DFT results

rev-vdW-DF2 predicts that IrI on the (111) surface of iridium has a minimum Ir-Ir bond length between adsorbate and surface of 2.46 Å and a d(Ir–I) in the adsorbate of 2.51 Å.